According to r2SCAN molecular dynamics, the recoil ejection of GeCl2 from the surface of bare p(2×2) buckled-dimer (100) surface of germanium modified by adding 12.5 chlorine atoms per square nanometer (COM kick to GeCl<sub>2</sub> along the outward normal, E<sub>recoil</sub> = 3.313 eV, 2 Ge-Ge bonds to slab, group's Ge at depth 1.46 Å from topmost atom, A<sub>cell</sub> = 1.28 nm², T = 0 K, one run) has a normal translational energy of GeCl<sub>2</sub> at t = 24.79 fs of 2.71 eV, a normal translational energy of GeCl<sub>2</sub> at t = 56.02 fs of 1.66 eV, a normal translational energy of GeCl<sub>2</sub> at t = 96.21 fs of 0.80 eV, a normal translational energy of GeCl<sub>2</sub> at t = 149.79 fs of 0.49 eV, a normal translational energy of GeCl<sub>2</sub> at t = 216.77 fs of 0.35 eV and a normal translational energy of GeCl<sub>2</sub> at t = 297.15 fs of 0.25 eV.